TiMnF<sub>6</sub> (#148) / DFT (r2SCAN) / theoretical direct band gap 1.91 eV